Calculated properties

crystal; space group; system; functional; remark; average electron effective mass [m_0]
trigonal ordered SrCd0.5Zn0.5OTe; No. 156; -; hybrid DFT (HSE06); -; 0.23
ScSiGeTaO8; I-4m2; +0.8% biaxial strain in the (001) plane; DFT (r2SCAN); doubtful; 2.19
rhombohedral NbScSnBaO6; No. 160; -; SOGGA; -; 0.92
HfPt2S6; C2/m; -; r2SCAN+rVV10; -; 0.88